Computed values

RuGe (#221), (110)-oriented surface, slab: large; the study of adsorption in BEEF-vdW (on RPBE's structures); BEEF-vdW ensemble uncertainty in the H adsorption energy 0.09 eV
Zn5Al18O32 (R3m), ion: Cu, by: interstitial, directions: 1; HSE06 (on a learned potential's structures, which DFT didn't relax again where its forces were small, with any size correction from that potential's own relaxations, and in HSE06's lattice) (remark: here with no correction for the supercell's size); HSE06 migration barrier of interstitial Cu along the lowest-energy path 5.39 eV
Ru3Al (#194), (10-10)-oriented surface; r2SCAN meta-GGA; surface energy 2.12 J m-2
ZrPbB (R-3m); GGA-PBEsol; calculated density 9.60 g/cm3; energy relative to competing phases 85 meV/atom; DOS at EF 0.50 per eV per atom